Simulation summary

transition-state theory on rev-vdW-DF2//r2SCAN+rVV10 gives the reaction [C2H3O2]* + TiCl4 → Cl* + [C2H3O2]TiCl3* at a full inhibitor layer of acetic acid (bound by AcOH → C2H3O2* + ½ H2; 7.6 per nm²) on bare Ru(0001) (1.57 nm² cell, gas at 10 Pa) (remark: not checked against measurements; a chelated product may be lower; a product has no bond to the surface, and might desorb; the adsorbed precursor is ionized, so this holds only at about one per cell; with estimated vibrations) a log10 of the net rate per site in s⁻¹, ignoring competing reactions (150 °C) of -18.5, a log10 of the net rate per site in s⁻¹, ignoring competing reactions (250 °C) of -15.0 and a log10 of the net rate per site in s⁻¹, ignoring competing reactions (350 °C) of -12.7.
transition-state theory on rev-vdW-DF2//r2SCAN+rVV10 predicts that the reaction O-H* + Ru(EtCp)2 → O-Ru(EtCp)* + EtCpH (Ru(EtCp)2 = bis(ethylcyclopentadienyl)ruthenium) at a full inhibitor layer of trimethoxy(propyl)silane (bound by Si(nPr)(OMe)3 + H* → SiC5H13O2* + CH4O; 2.0 per nm²), less one molecule per cell, on native oxide of tungsten, modeled as amorphous WO3 with 4.1 OH per nm² (1.46 nm² cell, gas at 10 Pa) (remark: not checked against measurements; from a constrained structure, not a true saddle; one patch of a glass that a learned potential made; with estimated vibrations) has a log10 of the net rate per site in s⁻¹, ignoring competing reactions (150 °C) of -7.2, a log10 of the net rate per site in s⁻¹, ignoring competing reactions (250 °C) of -5.1 and a log10 of the net rate per site in s⁻¹, ignoring competing reactions (350 °C) of -4.1.
transition-state theory on optB88-vdW//r2SCAN+rVV10 gives the reaction [C4H9S]* + HfCl4 → Cl* + [C4H9S]HfCl3* at a full inhibitor layer of butanethiol (bound by BuSH → C4H9S* + ½ H2; 5.9 per nm²), less one molecule per cell, on bare molybdenum(110) (1.54 nm² cell, gas at 10 Pa) (remark: not checked against measurements; from a constrained structure, not a true saddle; the separated products may be too high; the top may be a constrained point on the way into the layer; with estimated vibrations) a log10 of the net rate per site in s⁻¹, ignoring competing reactions (150 °C) of -15.4, a log10 of the net rate per site in s⁻¹, ignoring competing reactions (250 °C) of -12.5 and a log10 of the net rate per site in s⁻¹, ignoring competing reactions (350 °C) of -10.4.
transition-state theory on r2SCAN+rVV10 predicts that the reaction [C2H3O2]* + Ru(tmm)(CO)3 → [C2H3O2]Ru(tmm)(CO)2* + CO (Ru(tmm)(CO)3 = tricarbonyl(trimethylenemethane)ruthenium) at a full inhibitor layer of acetic acid (bound by AcOH + OH* → C2H3O2* + H2O; 3.9 per nm²), less one molecule per cell, on amorphous Ta2O5 with 4.7 OH/nm² (1.27 nm² cell, gas at 10 Pa) (remark: not checked against measurements; from a constrained structure, not a true saddle; one patch of a glass that a learned potential made; the slab has a lower form; with estimated vibrations) has a log10 of the net rate per site in s⁻¹, ignoring competing reactions (150 °C) of -10.3, a log10 of the net rate per site in s⁻¹, ignoring competing reactions (250 °C) of -8.5 and a log10 of the net rate per site in s⁻¹, ignoring competing reactions (350 °C) of -7.3.
transition-state theory on HSE06-D3(BJ)//r2SCAN+rVV10 predicts that the reaction Mo(CO)6 → Mo(CO)5* + CO at a full inhibitor layer of CF3COOH (bound by CF3COOH + NH2* → C2O2F3* + NH3; 3.4 per nm²) on a-Si3N4 with 4.3 NH2/nm² and 4.3 NH/nm² (1.16 nm² cell, gas at 10 Pa) (remark: not checked against measurements; from a constrained structure, not a true saddle; its edge-sharing tetrahedra may be unusually reactive; one patch of a glass that a learned potential made; the slab has a lower form; with estimated vibrations) has a log10 of the net rate per site in s⁻¹, ignoring competing reactions (150 °C) of -19.1, a log10 of the net rate per site in s⁻¹, ignoring competing reactions (250 °C) of -15.5 and a log10 of the net rate per site in s⁻¹, ignoring competing reactions (350 °C) of -13.1.
transition-state theory on rev-vdW-DF2//r2SCAN+rVV10 gives the reaction Ru(tmm)(CO)3 → Ru(tmm)(CO)2* + CO* (Ru(tmm)(CO)3 = tricarbonyl(trimethylenemethane)ruthenium) at a full inhibitor layer of HCOOH (bound by HCOOH → CHO2* + ½ H2; 5.6 per nm²) on clean TiN(100) surface (1.78 nm² cell, gas at 10 Pa) (remark: not checked against measurements; a product has no bond to the surface, and might desorb; no saddle was found; the product can fall back, so it assumes a further step that takes 1 s; the products lie above the transition state; with estimated vibrations) a log10 of the net rate per site in s⁻¹, ignoring competing reactions (150 °C) of -29.3, a log10 of the net rate per site in s⁻¹, ignoring competing reactions (250 °C) of -26.3 and a log10 of the net rate per site in s⁻¹, ignoring competing reactions (350 °C) of -24.2.
transition-state theory on optB88-vdW//r2SCAN+rVV10 predicts that the reaction [C2H3O2]* + Ru(dmbd)(CO)3 → [C2H3O2]Ru(dmbd)(CO)2* + CO (Ru(dmbd)(CO)3 = tricarbonyl(2,3-dimethylbutadiene)ruthenium) at a full inhibitor layer of acetic acid (bound by AcOH → C2H3O2* + ½ H2; 6.7 per nm²) on bare copper(111) (1.48 nm² cell, gas at 10 Pa) (remark: not checked against measurements; an unconfirmed saddle; with estimated vibrations) has a log10 of the net rate per site in s⁻¹, ignoring competing reactions (150 °C) of -19.9, a log10 of the net rate per site in s⁻¹, ignoring competing reactions (250 °C) of -16.8 and a log10 of the net rate per site in s⁻¹, ignoring competing reactions (350 °C) of -14.6.
transition-state theory on rev-vdW-DF2//r2SCAN+rVV10 gives the reaction O-H* + Hf(NMe2)4 → O-Hf(NMe2)3* + HNMe2 (Hf(NMe2)4 = tetrakis(dimethylamido)hafnium) at a full inhibitor layer of butylamine (bound by BuNH2 + OH* → C4H10N* + H2O; 4.2 per nm²) on amorphous HfO2 with 6.7 OH/nm² (1.19 nm² cell, gas at 10 Pa) (remark: not checked against measurements; a surface atom is drawn up, over an unknown barrier; an unconfirmed saddle; one patch of a glass that a learned potential made; with estimated vibrations) a log10 of the net rate per site in s⁻¹, ignoring competing reactions (150 °C) of -28.8, a log10 of the net rate per site in s⁻¹, ignoring competing reactions (250 °C) of -24.4 and a log10 of the net rate per site in s⁻¹, ignoring competing reactions (350 °C) of -21.3.
transition-state theory on r2SCAN+rVV10 predicts that the reaction C4H9O2* + H2O → C4H10O2 + OH* at a full inhibitor layer of butanal (bound by butanal + H* → C4H9O*; 3.0 per nm²) on hydroxylated m-ZrO2(-111) with 4.5 bridging OH/nm² (1.33 nm² cell, gas at 10 Pa) (remark: this method missed its lab check on layers' densities and losses; a higher saddle may lie on the way) has a log10 of the net rate per site in s⁻¹, ignoring competing reactions (150 °C) of -12.2, a log10 of the net rate per site in s⁻¹, ignoring competing reactions (250 °C) of -6.7, a log10 of the net rate per site in s⁻¹, ignoring competing reactions (350 °C) of -4.4 and a log10 of the net rate per site in s⁻¹, ignoring competing reactions (450 °C) of -2.8.
transition-state theory on rev-vdW-DF2//r2SCAN+rVV10 predicts that the reaction O-H* + HfCl4 → O-HfCl3* + HCl on hydroxylated hexagonal La2O3(0001) (10.0 OH/nm²) (1.20 nm² cell, gas at 10 Pa) (remark: this method missed its lab check on sticking probabilities; a higher saddle may lie on the way; includes a rearrangement of the surface; other bonds change too; the saddle may be that of another motion; the slab has a lower form; the surface has many forms, and lower ones may exist; with estimated vibrations) has a log10 of the net rate per site in s⁻¹, ignoring competing reactions (150 °C) of -2.3, a log10 of the net rate per site in s⁻¹, ignoring competing reactions (250 °C) of 0.6, a log10 of the net rate per site in s⁻¹, ignoring competing reactions (350 °C) of 2.6 and a log10 of the net rate per site in s⁻¹, ignoring competing reactions (450 °C) of 3.7.
transition-state theory on HSE06-D3(BJ)//r2SCAN+rVV10 gives the reaction O-H* + MoCl5 → O-MoCl4* + HCl at a full inhibitor layer of bis(dimethylamino)dimethylsilane (bound by SiMe2(NMe2)2 + H* → SiC4H12N* + C2H7N; 1.8 per nm²), less one molecule per cell, on amorphous Al2O3 with 7.2 OH per nm² (1.11 nm² cell, gas at 10 Pa) (remark: not checked against measurements; one patch of a glass that a learned potential made; the slab has a lower form; with estimated vibrations) a log10 of the net rate per site in s⁻¹, ignoring competing reactions (250 °C) of 4.1, a log10 of the net rate per site in s⁻¹, ignoring competing reactions (400 °C) of 4.1 and a log10 of the net rate per site in s⁻¹, ignoring competing reactions (550 °C) of 4.0.
transition-state theory on ωB97M-V//r2SCAN+rVV10 predicts that the reaction O-[C3H9Si]* + Ru(acac)2(CO)2 → O-Ru(acac)(CO)2* + [C3H9Si]acac (Ru(acac)2(CO)2 = bis(acetylacetonato)dicarbonylruthenium) at a full inhibitor layer of (dimethylamino)trimethylsilane (bound by SiMe3(NMe2) + H* → SiC3H9* + C2H7N; 0.7 per nm²) on methylated amorphous SiO2 with 2.8 Si-CH3/nm² and 1.4 OH/nm² (model of SiOCH) (1.45 nm² cell, gas at 10 Pa) (remark: not checked against measurements; one patch of a glass that a learned potential made; the slab may have a lower form; with estimated vibrations) has a log10 of the net rate per site in s⁻¹, ignoring competing reactions (150 °C) of -29.2, a log10 of the net rate per site in s⁻¹, ignoring competing reactions (250 °C) of -24.2 and a log10 of the net rate per site in s⁻¹, ignoring competing reactions (350 °C) of -20.8.
transition-state theory on optB88-vdW//r2SCAN+rVV10 gives the reaction Ru(EtCp)2 → C14H17Ru* + H* (by C-H scission; Ru(EtCp)2 = bis(ethylcyclopentadienyl)ruthenium) at a full inhibitor layer of pyridine (bound by pyridine → C5H4N* + ½ H2; 4.7 per nm²), less one molecule per cell, on bare W(110) (1.48 nm² cell, gas at 10 Pa) (remark: not checked against measurements; assumes that the H is carried off; the inhibitors move aside, over an unknown barrier; with estimated vibrations) a log10 of the net rate per site in s⁻¹, ignoring competing reactions (150 °C) of -1.8, a log10 of the net rate per site in s⁻¹, ignoring competing reactions (250 °C) of -1.8 and a log10 of the net rate per site in s⁻¹, ignoring competing reactions (350 °C) of -1.8.
transition-state theory on rev-vdW-DF2//r2SCAN+rVV10 predicts that the reaction HfCl4 → HfCl3* + Cl* at a full inhibitor layer of acetylacetone (enol) (bound by Hacac → C5H7O2* + ½ H2; 2.7 per nm²), less one molecule per cell, on bare cobalt(0001) (1.47 nm² cell, gas at 10 Pa) (remark: not checked against measurements; from a constrained structure, not a true saddle; the product can fall back, so it assumes a further step that takes 1 s; with estimated vibrations) has a log10 of the net rate per site in s⁻¹, ignoring competing reactions (150 °C) of -4.3, a log10 of the net rate per site in s⁻¹, ignoring competing reactions (250 °C) of -3.2 and a log10 of the net rate per site in s⁻¹, ignoring competing reactions (350 °C) of -2.5.
transition-state theory on optB88-vdW//r2SCAN+rVV10 gives the reaction Mo(MeCp)(CO)2(NO) → Mo(CO)2(NO)* + MeCp* (Mo(MeCp)(CO)2(NO) = dicarbonyl(methylcyclopentadienyl)(nitrosyl)molybdenum) on Cu2O(100) surface bearing 5.6 bridging OH groups per nm², representing the native oxide of copper (1.43 nm² cell, gas at 10 Pa) (remark: r2SCAN+rVV10 missed its lab check on sticking probabilities; the product can fall back, so it assumes a further step that takes 1 s; with estimated vibrations) a log10 of the net rate per site in s⁻¹, ignoring competing reactions (150 °C) of -22.2, a log10 of the net rate per site in s⁻¹, ignoring competing reactions (250 °C) of -20.8, a log10 of the net rate per site in s⁻¹, ignoring competing reactions (350 °C) of -19.8 and a log10 of the net rate per site in s⁻¹, ignoring competing reactions (450 °C) of -19.1.
transition-state theory on rev-vdW-DF2//r2SCAN+rVV10 gives the reaction Hf(NMe2)4 → Hf(NMe2)3* + NMe2* (Hf(NMe2)4 = tetrakis(dimethylamido)hafnium) at a full inhibitor layer of aniline (bound by aniline → C6H6N* + ½ H2; 4.3 per nm²) on bare NiAl(110) (0.92 nm² cell, gas at 10 Pa) (remark: not checked against measurements; from a constrained structure, not a true saddle; its electronic state is in doubt; the final products' energy is unknown; the inhibitors move aside, over an unknown barrier; with estimated vibrations) a log10 of the net rate per site in s⁻¹, ignoring competing reactions (150 °C) of -58.6, a log10 of the net rate per site in s⁻¹, ignoring competing reactions (250 °C) of -48.7 and a log10 of the net rate per site in s⁻¹, ignoring competing reactions (350 °C) of -42.0.
transition-state theory on optB88-vdW//r2SCAN+rVV10 gives the reaction O-H* + Ru(EtCp)2 → O-Ru(EtCp)* + EtCpH (Ru(EtCp)2 = bis(ethylcyclopentadienyl)ruthenium) on amorphous InGaZnO4 with 6.9 OH/nm² (1.16 nm² cell, gas at 10 Pa) (remark: r2SCAN+rVV10 missed its lab check on sticking probabilities; crowded by its periodic images; one patch of a glass that a learned potential made; the slab has a lower form) a log10 of the net rate per site in s⁻¹, ignoring competing reactions (150 °C) of -13.4, a log10 of the net rate per site in s⁻¹, ignoring competing reactions (250 °C) of -9.0, a log10 of the net rate per site in s⁻¹, ignoring competing reactions (350 °C) of -6.8 and a log10 of the net rate per site in s⁻¹, ignoring competing reactions (450 °C) of -5.3.
transition-state theory on HSE06-D3(BJ)//r2SCAN+rVV10 predicts that the reaction Mo(MeCp)(CO)2(NO) → MoC8H7NO3* (in which the surface's Si-Si bond parts; Mo(MeCp)(CO)2(NO) = dicarbonyl(methylcyclopentadienyl)(nitrosyl)molybdenum) on Si(100)-2×1:H, with a single H on every dimer atom (1.18 nm² cell, gas at 10 Pa) (remark: r2SCAN+rVV10 missed its lab check on sticking probabilities; a higher saddle may lie on the way; other bonds change too; with estimated vibrations) has a log10 of the net rate per site in s⁻¹, ignoring competing reactions (150 °C) of -25.8, a log10 of the net rate per site in s⁻¹, ignoring competing reactions (250 °C) of -21.1, a log10 of the net rate per site in s⁻¹, ignoring competing reactions (350 °C) of -17.9 and a log10 of the net rate per site in s⁻¹, ignoring competing reactions (450 °C) of -15.5.